First-principles data

According to GGA-PBEsol, In₉Al₃O₂ (indium aluminum oxide) (space group P3̄m1) has an energy of formation of -0.11 eV/atom. At the WC level, TiPt intermetallic (space group R3̄m) (remark: doubtful: it includes the strain energy of another functional's geometry) shows an energy of formation of -0.57 eV/atom. At the PET-OMat-S (machine-learned potential) level, ZrCu₄Al₈ intermetallic (space group I4/mmm) shows an energy of formation of -0.27 eV/atom. According to LDA, Ta₃Cu₅ intermetallic (space group Cmmm) (remark: doubtful: it includes the strain energy of another functional's geometry) has an energy of formation of 0.20 eV/atom. At the revTPSS level, Zr2Ti3Si4 (space group P21/c) (remark: doubtful: it includes the strain energy of another functional's geometry) shows an energy of formation of -1.04 eV/atom. At the MACE-MPA-0 (machine-learned potential) level, V₂Cr₃Fe intermetallic (space group R3̄m) shows an energy of formation of 0.05 eV/atom. At the HSE level, Ga6S2OSe6 (space group Imm2) shows an energy of formation of -0.82 eV/atom. At the SCAN+rVV10 level, TiNb6Ge (space group Amm2) (remark: doubtful: it includes the strain energy of another functional's geometry) shows an energy of formation of -0.14 eV/atom.